Simulation summary

1. rosiaite-type lead metaantimonate(11-20), t_film = 5.4 Å: WC calculated smallest valence-to-conduction band gap at the same k-point 2.532 eV
2. Sc2AlN3(10-10) (P-3m1), t_film = 10.8 Å: DFT (PBE) calculated smallest valence-to-conduction band gap at the same k-point 1.012 eV